Simulation summary

compound & symmetry & case & theory & remark & result \\
\hline
3C-SiC & F-43m & P on Si's site next to a vacancy of Si, 3C polytype, charge 0, spin 3/2, about Cs symmetry, nucleus: C with 1 P at 1.75 Å and 2 Si at 1.86 Å, 3.4 Å from the atom with the most spin & HSE06 & - & ¹³C Fermi contact term a 45.0 MHz; dipolar part of the ¹³C hyperfine interaction, (A∥ − A$_{iso}$)/2 11.6 MHz; local spin population from Voronoi analysis 0.385 electrons; net s-electron spin within the atom's projector augmented-wave sphere 0.025 electrons; atomic p spin population ρ$_p$ (PAW sphere) 0.200 electrons \\
C & #227 & substitutional Se impurity (SeC), charge -1, spin 1/2, about Cs symmetry, nucleus: C with 4 C at 1.52 to 1.56 Å, 2.54 Å from the atom with the most spin & DD-PBE0 on HSE06 geometries & this charge is never the stable one; probably depends on the cell's size & ¹³C Fermi contact term a 38.5 MHz; dipolar part of the ¹³C hyperfine interaction, (A∥ − A$_{iso}$)/2 0.57 MHz; local spin population from Voronoi analysis 0.013 electrons \\